[r2SCAN+rVV10] Mg3HgSe4 (magnesium mercury selenide) (P-43m, #215), (110)-oriented surface, MgHgSe2 termination above Mg2Se2, from the bulk band edges: electron affinity = 4.7 eV
[DFT-HSE06] K3Ta2AsS11 (Cc), (010) surface, ending in half a plane of K over S, half a plane of K and S, from the bulk band edges: electron affinity = 2.2 eV
[DFT-HSE06] podlesnoite (BaCa2(CO3)2F2), (100)-oriented surface, half a plane of BaF2 termination above CaO, from the bulk band edges: electron affinity = -0.1 eV
[DFT-HSE06] Ag3Ga2AlSe6 (I-4), (105) surface, ending in GaSe over Se, GaSe, Ag, Se, Ag and GaSe, from the bulk band edges: electron affinity = 4.5 eV
[DFT-HSE06] Ba12Cl5F19 (P-62m, #189), (11-20)-oriented surface, Cl2F termination above 2 F, from the bulk band edges: electron affinity = 0.7 eV
[DFT-r2SCAN] Tb4N2Se3 (C2/m, #12), (001)-oriented surface, half a plane of Se termination above Tb, from the bulk band edges (remark: 4f levels left out): electron affinity = 3.8 eV
[r2SCAN+U] Ca2BiFeO6 (C2/m), (111) surface, ending in O over O and O, from the bulk band edges: electron affinity = 4.6 eV
[DFT-HSE06] Ho2ZnS4 (holmium zinc sulfide) (Pnma, #62), (100)-oriented surface, Ho termination above 2 S, from the bulk band edges (remark: 4f levels left out): electron affinity = 3.8 eV
[DFT-r2SCAN] AgAuF5 (silver gold fluoride) (P-1, #2), (011)-oriented surface, F termination above F and AgAuF, from the bulk band edges: electron affinity = 7.5 eV
[r2SCAN+rVV10] huangite CaAl6(SO4)4(OH)12, (0001)-oriented surface, O (out of 4 O) termination above S, 3 O (out of 4 O) and 3 H, from the bulk band edges: electron affinity = 2.5 eV
[r2SCAN+rVV10] K3Os(SO2)(CN)4·H2O (P-1, #2), (001)-oriented surface, 2 K termination above 2 N, from the bulk band edges: electron affinity = 2.0 eV
[DFT-r2SCAN] AgScSe2 (silver scandium selenide) (P-3m1, #164), (10-10)-oriented surface, Se termination above AgSc, from the bulk band edges: electron affinity = 4.6 eV
[DFT-r2SCAN] kieserite-type ZnSeO4·H2O, (010)-oriented surface, 2 O termination above 2 H, from the bulk band edges: electron affinity = 5.2 eV
[DFT-HSE06] ordered inverse spinel magnesium indium oxide (P4_122, #91), (001)-oriented surface, half a plane of In termination above O, MgInO3, In, MgInO3, O, In and MgInO4, from the bulk band edges: electron affinity = 4.0 eV
[DFT-HSE06] BaZnMnF6 (barium zinc manganese fluoride) (P312, #149), (11-20)-oriented surface, F termination above F and F, from the bulk band edges: electron affinity = 1.9 eV
[r2SCAN+U] Ba2VO4 (barium vanadium oxide) (P2_1/c, #14), (010)-oriented surface, half a plane of Ba2O2 termination above Ba, from the bulk band edges (remark: The ionisation energy lies outside the usual range, so it may be wrong): electron affinity = 0.4 eV
[DFT-HSE06] CdZn3Se4 (Amm2), (001) surface, ending in half a plane of Zn over Se, from the bulk band edges: electron affinity = 3.9 eV
[DFT-HSE06] Ag3SbF12 (P-1, #2), (001)-oriented surface, F termination above F and F, from the bulk band edges: electron affinity = 8.1 eV
[DFT-HSE06] Li2O (Pnma), (001) surface, ending in Li over O, from the bulk band edges: electron affinity = -2.9 eV
[r2SCAN+rVV10] WO(SO4)2 (P21/c), (110) surface, ending in 2 O (out of 3 O) over O, O (out of 3 O) and OS, from the bulk band edges: electron affinity = 5.1 eV
[r2SCAN+rVV10] C2H6N4O4PRb (Fdd2, #43), (110)-oriented surface, H termination above O (out of O2H2), N, C (out of CH), H, H (out of CH), H, ON, OH2 (out of O2H2), 2 N and O, from the bulk band edges: electron affinity = 0.9 eV
[DFT-HSE06] BaSe3 (P-421m), (101) surface, ending in Se over Ba, Se and Se, from the bulk band edges: electron affinity = 3.3 eV
[DFT-r2SCAN] α-cesium bifluoride (I4/mcm, #140), (100)-oriented surface, F termination above CsH, from the bulk band edges: electron affinity = 0.6 eV
[DFT-HSE06] La3Os2O10 (C2/m), (001) surface, ending in O over La, from the bulk band edges: electron affinity = 3.7 eV
[DFT-HSE06] CsBrF (I4/mmm, #139), (101)-oriented surface, Cs termination above F, from the bulk band edges: electron affinity = 2.4 eV
[DFT-r2SCAN] Nd2HgO4 (neodymium mercury oxide) (C2/m, #12), (311)-oriented surface, 0.5 O (out of NdO) termination above half a plane of Hg, O, NdO0.5 (out of NdO) and NdO, from the bulk band edges (remark: 4f levels left out): electron affinity = 3.0 eV
[DFT-r2SCAN] dicalcium cuprate (Immm, #71), (110)-oriented surface, O termination above Ca2CuO2, from the bulk band edges: electron affinity = 4.1 eV
[DFT-HSE06] Ca2SnSe3 (calcium tin selenide) (P-3m1, #164), (0001)-oriented surface, half a plane of Sn termination above Se, from the bulk band edges: electron affinity = 2.6 eV
[DFT-HSE06] C40 chromium disilicide, (10-11)-oriented surface, half a plane of Si termination above Si, from the bulk band edges: electron affinity = 3.5 eV
[DFT-HSE06] barium zinc pyrophosphate (P-1, #2), (010)-oriented surface, O termination above O and O, from the bulk band edges: electron affinity = 1.8 eV
[DFT-HSE06] anti-Ruddlesden-Popper Ba4Sb2O (I4/mmm), (103) surface, ending in half a plane of Ba over Sb, from the bulk band edges: electron affinity = 0.9 eV
[DFT-HSE06] InTeS (P2_1/c, #14), (110)-oriented surface, Te termination above 2 S, from the bulk band edges: electron affinity = 4.8 eV